At the transition-state theory on RPBE with r2SCAN+rVV10's prefactor level, Zn_1 on Al(100) (remark: the same calculation in r2SCAN+rVV10 missed its lab check on barriers) shows a rate per path of hopping in the easiest direction (25 °C) of 5900 s⁻¹, a rate per path of hopping in the easiest direction (100 °C) of 390000 s⁻¹, a rate per path of hopping in the easiest direction (250 °C) of 4.7e+07 s⁻¹ and a rate per path of hopping in the easiest direction (400 °C) of 6.6e+08 s⁻¹.
At the DFT (r2SCAN) level, an O atom (bonded to 2 Ga and 1 Zn; 2.82 Å from the defect) at an O vacancy holding one H (charge +1; as H on metal; the missing O was bonded to 2 Ga and 1 Zn; nearest metals Zn at 1.9 Å, Ga at 2.0 Å, Ga at 2.5 Å, Ga at 3.1 Å and Ga at 3.2 Å) in amorphous Ga-Zn oxide (Ga:Zn = 2:1) (remark: such values missed their lab check; a learned potential made the glass) shows a quadrupole coupling C_Q of ¹⁷O of 5.61 MHz and a field-gradient asymmetry η of 0.38.
According to DD-PBE0 on HSE06 geometries, Bi on Zn's site in wurtzite ZnO (P63mc) (charge +2, spin 1/2, about C3v symmetry, nucleus: O with 4 Zn at 1.92 to 1.98 Å, 3.15 Å from the atom with the most spin, mean of 6 alike) has an isotropic ¹⁷O hyperfine coupling a of -2.64 MHz, an axial ¹⁷O hyperfine coupling b (A∥ = a + 2b) of -0.86 MHz, a quadrupole coupling eQVzz/h of ¹⁷O of -0.39 MHz and a net spin on the atom (in its Voronoi cell) of 0.005 electrons.
According to r2SCAN+rVV10, Ca-Ti co-doped wurtzite GaN with 8.33% Ca and 8.33% Ti on the cation sites ((0001) film, 0% biaxial strain, one Ga<sub>40</sub>Ca<sub>4</sub>Ti<sub>4</sub>N<sub>48</sub> SQS) (remark: not checked against measurements) has a static permittivity perpendicular to c (at fixed strain) of 10.69 and a static permittivity along c (at fixed strain) of 13.01.
According to LAK on r2SCAN geometries, an In atom (bonded to 6 O; 3.57 Å from the defect) at an O vacancy holding one H (charge +1; as H on metal; the missing O was bonded to 1 In and 2 Ga; nearest metals Ga at 1.9 Å, Ga at 2.2 Å, In at 2.8 Å, In at 3.4 Å and In at 3.5 Å) in amorphous In-Ga-Zn oxide (In:Ga:Zn = 3:1:1) (remark: such values missed their lab check, which had only other elements; a learned potential made the glass) has a quadrupole coupling C_Q of ¹¹⁵In of 180 MHz.
At the PBEsol ΔSCF on r2SCAN+rVV10 geometries level, a C atom (in CO; bonded to O, and to 4 Cu of the surface) of the adsorbed product of the step CoCp(CO)2 → Co(C5H5)(CO)* + CO* on clean Cu(100) surface (θ = 0.99 nm⁻²) (remark: its lab check passed, but had no case like this; the product may have lower forms) shows a core-level C 1s binding energy (from the Fermi level, calibrated to one measured line) of 285.68 eV.
At the r2SCAN+rVV10 + harmonic transition-state theory on rescaled r2SCAN geometries and vibrations level, Cl migration by the interstitial mechanism in WSi2 (I4/mmm) (in the fastest direction, within the (001) plane, under 1 bar of Cl2, as if the solution stayed dilute and no compound formed) (remark: not checked against measurements) shows a log10 of the permeability in atoms/(m s) (100 °C) of -122.4, a log10 of the permeability in atoms/(m s) (400 °C) of -60.0 and a log10 of the permeability in atoms/(m s) (800 °C) of -31.0.
At the r2SCAN on HSE06 geometries level, the B–Ga complex (B<sub>Al</sub>–Ga<sub>Al</sub>) in wurtzite AlN (P6<sub>3</sub>mc, hexagonal) (charge +1, spin 1/2, about C1 symmetry, nucleus: N with 4 Al at 1.87 to 1.90 Å, 2.9 Å from the atom with the most spin, the higher in isotropic coupling's size of 2 such) shows a quadrupole coupling eQVzz/h of ¹⁴N of 0.13 MHz and a net spin on the atom (in its Voronoi cell) of 0.043 electrons.
At the hybrid DFT (HSE06) level, substitutional C on the O site in periclase (MgO) (spin state with total moment 3 μB for defect charge +1 and 2 μB for defect charge 0) (remark: such values missed their lab check) shows an emission width at 0 K (electron capture at charge +1) of 0.67 eV and an emission width at 0 K (hole capture at charge 0) of 0.65 eV.
According to HSE06 on r2SCAN geometries, an O atom (of a hydroxyl; neighbours Ga at 1.96 Å (which has 5 O), In at 2.17 Å (6 O), In at 2.64 Å (7 O); H at 1.000 Å; 1.0 Å from the defect) at an O vacancy holding two H (charge +2; as one H on metal and a hydroxyl; the missing O was bonded to 1 In and 2 Ga; nearest metals Ga at 1.9 Å, In at 2.2 Å, Ga at 2.5 Å, Ga at 2.8 Å and Ga at 3.6 Å) in non-crystalline In-Ga oxide of metal composition In:Ga = 1:2 (remark: such values missed their lab check; a learned potential made the glass) has a quadrupole coupling C_Q of ¹⁷O of 4.87 MHz and a field-gradient asymmetry η of 0.64.
According to LAK ΔSCF on r2SCAN geometries, a Zn atom (neighbours O at 1.95, 1.97, 2.00 and 2.01 Å; nearest metal Zn at 2.75 Å) in amorphous indium gallium zinc oxide with an atomic ratio of In:Ga:Zn = 1:3:6 (undefected host, quenched structure no. 6) (remark: not checked against measurements; a learned potential made the glass) has a core-level Zn 2p binding-energy shift (relative to its element's mean in the defect-free film) of 0.07 eV.
According to hybrid DFT (HSE06), an As vacancy near the interface of pseudomorphic Al<sub>0.25</sub>Ga<sub>0.75</sub>As on GaAs(001) (in GaAs, 3.5 Å from interface 1, bonded to 4 Ga atoms) (remark: one site in one model; the defect moves or rebonds away from this site; not converged with the cell's size; this method missed its lab check) has an effective correlation energy U (charge -1) of 0.58 eV and an effective correlation energy U (charge -2) of -0.46 eV.
According to optB88-vdW//rev-vdW-DF2, the reaction SiH4* + I* → SiH3* + HI* on Si/Ti-terminated Ti5Si3(0001) (remark: the same calculation in rev-vdW-DF2 missed its lab check; the program warned about an electronic state; a much lower path may exist; the path's real top is probably higher; only an estimate, as no saddle converged) has an activation barrier from the separately adsorbed reactants of 3.10 eV.
According to rev-vdW-DF2, the band of the antisymmetric deformation of SiH3 bonded to O (one mode per cell) at the reacting site before the step O-H* + O-SiH3* → (O)2SiH2* + H2 (earlier: SiH3(NiPr2) binds at O-H and loses NiPr2 as HNiPr2) on InGaZnO<sub>4</sub> (amorphous, surface OH: 6.9 nm⁻²) (computational cell 1.2 nm² in area) (remark: not checked against measurements; one small patch, and a learned potential made the glass) has an infrared intensity (per cell, field normal to the surface) of 2.9 km/mol.
According to LDA on PBEsol geometries, random substitution of silicon by boron in CoSi (P2<sub>1</sub>3, cubic) (24% of Si sites or 12.0 defects per 100 total sites, initial magnetic moments parallel) has a density of states at the Fermi level of 0.74 states/(eV atom).
According to r2SCAN+rVV10, O2 adsorbed on bare InAs(110) (coverage 0.64 per nm², intact) (remark: this method missed its lab check; a bond of the surface opens) has an adsorption energy (negative if bound) of -0.85 eV.
According to HSE06-D3(BJ)//r2SCAN+rVV10, the reaction (O)2Ta(NMe2)3* + H2O → (O)2Ta(NMe2)2(OH)* + HNMe2 (co-reactant's ligand exchange; following O-H* + Ta(NMe2)5 → O-Ta(NMe2)4* + HNMe2 and then O-H* + O-Ta(NMe2)4* → (O)2Ta(NMe2)3* + HNMe2; the grafted Ta is bonded to two O of the surface) on OH-covered a-SiO<sub>2</sub> with 4.1 OH sites per nm² (simulation box cross-sectional area: 1.45 nm2) (remark: not checked against measurements; one patch of a glass that a learned potential made) has an adsorption energy before reaction (negative if bound) of -0.75 eV, a reaction energy (from the separated reactants to the separated products) of -0.31 eV, a reaction energy (from the separated reactants to the adsorbed products, before desorption) of -1.27 eV and a desorption energy of the gaseous product of 0.96 eV.
At the PBEsol at r2SCAN's lattice level, the N–Si complex (N<sub>O</sub>–Si<sub>Al</sub>) in rhombohedral LaAlO<sub>3</sub> (q = +4, point group C1) shows a mean distance from Si to 3 O neighbours (for the defect's Si) of 1.613 Å and a mean distance from N to 2 O neighbours (for the defect's N) of 1.451 Å.
According to DD-RSH-CAM, substitutional Er on the Mo site in 2H-MoS<sub>2</sub> (remark: this method missed its lab check) has a lowest stable charge of -2 e.
According to DFT (LDA), Be-Hf co-doped wurtzite GaN with 12.5% Be and 12.5% Hf on the cation sites (zero stress, one Ga<sub>36</sub>Be<sub>6</sub>Hf<sub>6</sub>N<sub>48</sub> SQS supercell, best unconstrained minimum-energy path found for switching 48 f.u.) (remark: not checked against measurements) has a switching barrier of 91.0 meV per formula unit.
At the PBEsol ΔSCF on r2SCAN geometries level, Lu on Hf's site next to Si on Hf's site in monoclinic HfO2 (P21/c) (charge -1, atom: Lu with 7 O at 2.12 to 2.32 Å, part of the defect) (remark: such values missed their lab check, which had only other elements) shows a core-level Lu 4d binding-energy shift (relative to Lu on Hf's site at charge -1) of 0.38 eV.
According to RPBE//rev-vdW-DF2, the reaction Rh(acac)(cod)* → Rh(acac)* + cod* on Rh(111) precovered with 1.3 acac per nm² (1.57 nm² cell, acac: acetylacetonate, cod: 1,5-cyclooctadiene) has an energy of the transition state relative to the gas-phase reactant of 3.62 eV.
According to r2SCAN with HSE06 band edges, substitutional Cl on the P site in ordered In<sub>0.5</sub>Al<sub>0.5</sub>P (P-4m2, tetragonal) has a transition level above valence band (+2/0) of 1.26 eV and a transition level below conduction band (+2/0) of 1.00 eV.
According to ωB97M-V//ωB97X-D3(BJ), the gas-phase oxidative addition Ir(hfac)(CO) + CH4 → IrH(hfac)(CH3)(CO) (hfac: hexafluoroacetylacetonate) (remark: this method missed its lab check on activation energies) has a transition-state enthalpy at 298 K (relative to the separated reactants, singlet path, step 2 of 2) of -91.8 kJ/mol.